Simulation summary

Sc$_{4}$Zn$_{3}$Al (R$\bar{3}$m); PET-OMAD-S (machine-learned potential) (remark: without LO-TO splitting); highest zone-center phonon frequency 299 cm-1
ordered InSe$_{0.5}$S$_{0.5}$ (P2/m), (1 0 0)-oriented surface, 9.3 Å thick layer; optPBE-vdW (remark: doubtful: it includes the strain energy of another functional's geometry); surface energy 0.50 J/m2
ZrTiB (Cm); DFT-r2SCAN; transverse speed of sound in a polycrystal 3.795 km/s; elastic Debye temperature 508.2 K
zinc-blende HgSe (F$\bar{4}$3m); WC (remark: doubtful: it includes the strain energy of another functional's geometry); formation energy -0.26 eV/atom; vs experiment: formation enthalpy -58 kJ/mol (α, 298 K, average of high-temperature measurements, third law vapour pressure)
LuCo$_{2}$Ge$_{2}$ (I4/mmm); r2SCAN+rVV10; density of states within about 0.2 eV of the Fermi level 0.457 states/eV per atom
Ti$_{3}$Zn$_{3}$N (Fd$\bar{3}$m); r2SCAN+D3(BJ); density of states within about 0.4 eV of the Fermi level 0.675 states/eV per atom
Ca$_{3}$Ag$_{7}$Zn$_{2}$ (C2/m); DFT-r2SCAN; lattice constant a 9.786 Å; lattice constant b 5.650 Å; lattice constant c 9.528 Å
Fe2Al3Si (Fd-3m), Ge substituting for Al, 1 in 12; DFT (LDA); density of states within about 0.4 eV of the Fermi level 0.577 states/eV per atom